Calculated properties

r²SCAN run on beta-trisilicon tetranitride (space group P63/m), N_{Si} center, charge -1, C1 symmetry, atom: the defect's N, with 2 N as neighbours (remark: the defect has a further local mode, which wasn't calculated) finished: bond angle N-N-N = 119 degrees